First-principles data

| crystal | case | method | remark | result |
|---|---|---|---|---|
| WCl5 adsorbed on Ge(100)-(2×1) with one OH and one H per dimer, all OH on the same side of the row | molecular adsorption, coverage 0.78 nm⁻² | r2SCAN+rVV10 | not checked against measurements; a bond of the surface opens | adsorption energy (negative if bound) -2.23 eV |
| CH3CCH on Al-terminated ZrAl3(110) with the ZrAl₃-type (D0₂₃) structure | - | optB88-vdW//rev-vdW-DF2 | the same calculation in rev-vdW-DF2 missed its lab check | adsorption energy (negative if bound) -2.33 eV; formation energy (against CH4(g) and H2(g)) 2.44 eV |
| SiH3(NMe2) adsorbed on fluorinated monoclinic ZrO2(001), with 7.5 bridging F per nm² | molecular adsorption, coverage 0.93 nm⁻² | r2SCAN+rVV10 | not checked against measurements | adsorption energy (negative if bound) -1.25 eV |
| NH3 adsorbed on Ir(100) | - | optB88-vdW//rev-vdW-DF2 | the same calculation in rev-vdW-DF2 missed its lab check | adsorption energy (negative if bound) -1.37 eV |
| Ti(C6H6)2 adsorbed on the N(CH3)2-precovered, Si-terminated C54-TiSi2(111) surface (3.9 N(CH3)2/nm²) | surface cell area 1.82 nm² | optB88-vdW//rev-vdW-DF2 | the same calculation in rev-vdW-DF2 missed its lab check on clean surfaces | adsorption energy (negative if bound) -0.72 eV |
| Ru(Me-amd)2(CO)2 adsorbed on Ru(10-15) precovered with 11.8 H per nm² | 1.69 nm² cell, Me-amd: N,N'-dimethylacetamidinate | optB88-vdW//rev-vdW-DF2 | the same calculation in rev-vdW-DF2 missed its lab check on clean surfaces; an adsorbed state may be short-lived | adsorption energy (negative if bound) -3.87 eV; change in adsorption energy from the clean surface (positive if weaker) 1.67 eV |
| RhCp(CO)2 adsorbed on Rh(111) precovered with 7.6 CO per nm² | 1.57 nm² cell | RPBE//rev-vdW-DF2 | the same calculation in rev-vdW-DF2 missed its lab check on clean surfaces | adsorption energy (negative if bound) -0.06 eV |
| B2H6 on fluorinated anatase TiO2(101) (5.2 terminal and 5.2 bridging F per nm²) | molecular adsorption, coverage 0.86 nm⁻² | r2SCAN+rVV10 | not checked against measurements | adsorption energy (negative if bound) -0.23 eV |
| adsorbed Al(CH2CHCH2)I2 on Al-terminated NiAl(100) | - | r2SCAN+rVV10//rev-vdW-DF2 | the same calculation in rev-vdW-DF2 missed its lab check | adsorption energy (negative if bound) -3.93 eV; formation energy (against Al(s), CH4(g), HI(g) and H2(g)) -2.19 eV |
| Co(acac)3 adsorbed on Co/Si-terminated CoSi(100) precovered with 1.3 acac per nm² | 1.56 nm² cell, acac: acetylacetonate | rev-vdW-DF2 | this method missed its lab check on clean surfaces | adsorption energy (negative if bound) -0.92 eV |
| SiH4 adsorbed on Si-terminated tetragonal MoSi2(112) precovered with 6.5 I per nm² | 1.24 nm² cell | rev-vdW-DF2 | this method missed its lab check on clean surfaces; the surface itself rearranges; the layer has a lower arrangement that the search missed | adsorption energy (negative if bound) -0.29 eV; change in adsorption energy from the clean surface (positive if weaker) -0.06 eV |
| TaCl5(ads) on TaSi2(10-12) with Si termination and a precoverage of 11.8 Si/nm² | surface cell area 1.53 nm² | r2SCAN+rVV10//rev-vdW-DF2 | the same calculation in rev-vdW-DF2 missed its lab check on clean surfaces; a ligand has nearly left the adsorbed molecule | adsorption energy (negative if bound) -1.38 eV |